{"formula": "MgMn3Se3Te", "sg": "P3m1", "xc": "MACE-MPA-0 (machine-learned potential)", "remark": "not the ground state", "second-order elastic constant C44 [GPa]": 12.39, "ν (Hill average)": 0.352, "longitudinal wave velocity of the polycrystalline aggregate [km/s]": 3.873, "transverse wave speed c_T in a polycrystalline solid [km/s]": 1.852, "elastic-constant Debye temperature T_D [K]": 203.8}
{"formula": "tetragonal magnesium indium sulfide (MgIn2S4)", "sg": "I-4", "xc": "PET-MAD-S 1.6 (machine-learned potential)", "second-order elastic constant C44 [GPa]": 25.61, "largest normal-mode wavenumber at the simulation cell's Brillouin-zone center [cm⁻¹]": 348.5, "ν (Hill average)": 0.289, "longitudinal wave velocity of the polycrystalline aggregate [km/s]": 3.924, "transverse wave speed c_T in a polycrystalline solid [km/s]": 2.139, "elastic-constant Debye temperature T_D [K]": 241.2}
{"formula": "MgAs2", "sg": "I4122", "xc": "r2SCAN", "second-order elastic constant C44 [GPa]": 27.08, "largest normal-mode wavenumber at the simulation cell's Brillouin-zone center [cm⁻¹]": 297.3, "ν (Hill average)": 0.294}
{"formula": "NbTa2C2", "sg": "R-3m", "xc": "MACE-MPA-0 (machine-learned potential)", "second-order elastic constant C44 [GPa]": 141.5, "ν (Hill average)": 0.276, "longitudinal wave velocity of the polycrystalline aggregate [km/s]": 6.520, "transverse wave speed c_T in a polycrystalline solid [km/s]": 3.628, "elastic-constant Debye temperature T_D [K]": 512.8}
{"formula": "hexagonal GaPd5", "sg": "P-62m", "xc": "PBEsol", "second-order elastic constant C44 [GPa]": 35.01, "direction-averaged Drude plasma frequency [eV]": 4.325, "intraband plasma frequency ω_p (E ∥ ab) [eV]": 4.450, "ħω_p,c [eV]": 4.062, "(ρλ)_avg over directions [10⁻¹⁶ Ω m²]": 10.94, "basal-plane resistivity scaling figure of merit (ρ_0λ) [10⁻¹⁶ Ω m²]": 9.722}
{"formula": "hexagonal Al6LuTi", "sg": "P-6m2", "xc": "PET-OMat-S (machine-learned potential)", "second-order elastic constant C44 [GPa]": 63.65, "ν (Hill average)": 0.224, "longitudinal wave velocity of the polycrystalline aggregate [km/s]": 5.839, "transverse wave speed c_T in a polycrystalline solid [km/s]": 3.481, "elastic-constant Debye temperature T_D [K]": 444.2}
{"formula": "In3Al3P2Sb4", "sg": "P3m1", "xc": "PBEsol", "second-order elastic constant C44 [GPa]": 23.32, "ν (Hill average)": 0.291, "Vickers hardness (empirical model) [GPa]": 3.931, "longitudinal wave velocity of the polycrystalline aggregate [km/s]": 4.333, "transverse wave speed c_T in a polycrystalline solid [km/s]": 2.352, "elastic-constant Debye temperature T_D [K]": 255.3}
{"formula": "tetragonal Ag2CaInS4", "sg": "I-42m", "xc": "PET-MAD-S 1.6 (machine-learned potential)", "second-order elastic constant C44 [GPa]": 7.94, "ν (Hill average)": 0.368}
{"formula": "Ti3NbMoAl3", "sg": "P4mm", "xc": "SevenNet-l3i5 (machine-learned potential)", "remark": "doubtful: it relaxed to a cell whose proportions differ from the given one's by over 8%", "second-order elastic constant C44 [GPa]": 60.92, "ν (Hill average)": 0.381}
{"formula": "hexagonal C2InPTi4", "sg": "P-6m2", "xc": "PET-OMat-S (machine-learned potential)", "second-order elastic constant C44 [GPa]": 99.68, "ν (Hill average)": 0.224, "longitudinal wave velocity of the polycrystalline aggregate [km/s]": 7.022, "transverse wave speed c_T in a polycrystalline solid [km/s]": 4.189, "elastic-constant Debye temperature T_D [K]": 573.9}
{"formula": "rhombohedral AlInN4Sc2", "sg": "R-3m", "xc": "PET-OMAD-S (machine-learned potential)", "second-order elastic constant C44 [GPa]": 96.80, "ν (Hill average)": 0.261, "longitudinal wave velocity of the polycrystalline aggregate [km/s]": 8.054, "transverse wave speed c_T in a polycrystalline solid [km/s]": 4.577, "elastic-constant Debye temperature T_D [K]": 685.6}
{"formula": "VPdS2", "sg": "P-6m2", "xc": "PET-OMat-S (machine-learned potential)", "second-order elastic constant C44 [GPa]": 27.37, "ν (Hill average)": 0.311, "longitudinal wave velocity of the polycrystalline aggregate [km/s]": 5.421, "transverse wave speed c_T in a polycrystalline solid [km/s]": 2.837, "elastic-constant Debye temperature T_D [K]": 374.4}
{"formula": "Sc3Ir2Sn3", "sg": "P-62m", "xc": "PET-OMat-S (machine-learned potential)", "second-order elastic constant C44 [GPa]": 64.13, "ν (Hill average)": 0.278, "longitudinal wave velocity of the polycrystalline aggregate [km/s]": 4.368, "transverse wave speed c_T in a polycrystalline solid [km/s]": 2.423, "elastic-constant Debye temperature T_D [K]": 294.8}
{"formula": "cubic MoNb2Pt", "sg": "Fm-3m", "xc": "PBEsol", "second-order elastic constant C44 [GPa]": 94.87, "ν (Hill average)": 0.399}
{"formula": "cubic nickel diantimonide (NiSb2)", "sg": "Fm-3m", "xc": "optB88-vdW", "second-order elastic constant C44 [GPa]": 6.31, "ν (Hill average)": 0.407, "longitudinal wave velocity of the polycrystalline aggregate [km/s]": 3.748, "transverse wave speed c_T in a polycrystalline solid [km/s]": 1.483, "elastic-constant Debye temperature T_D [K]": 178.1}
{"formula": "trigonal Cd4HgSe6Zn", "sg": "P3m1", "xc": "Stillinger-Weber (force field)", "second-order elastic constant C44 [GPa]": 24.30, "ν (Hill average)": 0.282, "longitudinal wave velocity of the polycrystalline aggregate [km/s]": 3.893, "transverse wave speed c_T in a polycrystalline solid [km/s]": 2.143, "elastic-constant Debye temperature T_D [K]": 237.6}
{"formula": "tetragonal AuCuGa2Te4", "sg": "I-42m", "xc": "WC", "second-order elastic constant C44 [GPa]": 30.11, "ν (Hill average)": 0.333, "longitudinal wave velocity of the polycrystalline aggregate [km/s]": 3.536, "transverse wave speed c_T in a polycrystalline solid [km/s]": 1.768, "elastic-constant Debye temperature T_D [K]": 194.0}
{"formula": "tetragonal Ca2InNPd", "sg": "P4/mmm", "xc": "PET-OMat-S (machine-learned potential)", "second-order elastic constant C44 [GPa]": 40.23, "ν (Hill average)": 0.284, "longitudinal wave velocity of the polycrystalline aggregate [km/s]": 4.607, "transverse wave speed c_T in a polycrystalline solid [km/s]": 2.532, "elastic-constant Debye temperature T_D [K]": 308.2}
{"formula": "tetragonal Al3CuRu2W2", "sg": "P4mm", "xc": "PET-MAD-S 1.6 (machine-learned potential)", "second-order elastic constant C44 [GPa]": 85.91, "ν (Hill average)": 0.325, "longitudinal wave velocity of the polycrystalline aggregate [km/s]": 5.012, "transverse wave speed c_T in a polycrystalline solid [km/s]": 2.552, "elastic-constant Debye temperature T_D [K]": 349.6}
{"formula": "trigonal Al5Pt", "sg": "P-3m1", "xc": "PET-OMat-S (machine-learned potential)", "second-order elastic constant C44 [GPa]": 29.10, "ν (Hill average)": 0.397, "longitudinal wave velocity of the polycrystalline aggregate [km/s]": 4.572, "transverse wave speed c_T in a polycrystalline solid [km/s]": 1.890, "elastic-constant Debye temperature T_D [K]": 252.0}
{"formula": "trigonal CN4Nb4Ta", "sg": "P3m1", "xc": "MACE-MPA-0 (machine-learned potential)", "second-order elastic constant C44 [GPa]": 96.76, "ν (Hill average)": 0.328, "longitudinal wave velocity of the polycrystalline aggregate [km/s]": 7.631, "transverse wave speed c_T in a polycrystalline solid [km/s]": 3.862, "elastic-constant Debye temperature T_D [K]": 578.6}
{"formula": "rhombohedral BaPtZn2", "sg": "R-3m", "xc": "MACE-MPA-0 (machine-learned potential)", "second-order elastic constant C44 [GPa]": 10.45, "ν (Hill average)": 0.361, "longitudinal wave velocity of the polycrystalline aggregate [km/s]": 2.971, "transverse wave speed c_T in a polycrystalline solid [km/s]": 1.384, "elastic-constant Debye temperature T_D [K]": 159.2}
{"formula": "tetragonal Mg2O5Zn3", "sg": "I-4m2", "xc": "rigid-ion Morse (force field)", "second-order elastic constant C44 [GPa]": 63.63, "ν (Hill average)": 0.385, "longitudinal wave velocity of the polycrystalline aggregate [km/s]": 6.366, "transverse wave speed c_T in a polycrystalline solid [km/s]": 2.756, "elastic-constant Debye temperature T_D [K]": 406.6}
{"formula": "tetragonal Fe4S4Ti", "sg": "I4/m", "xc": "PBEsol", "second-order elastic constant C44 [GPa]": 56.22, "largest normal-mode wavenumber at the simulation cell's Brillouin-zone center [cm⁻¹]": 442.6, "maximum local spin moment [μ_B]": 1.198, "ΔH_mix relative to Ti5S4 (I4/m) and Fe5S4 (I4/m) [meV atom⁻¹]": 72.09}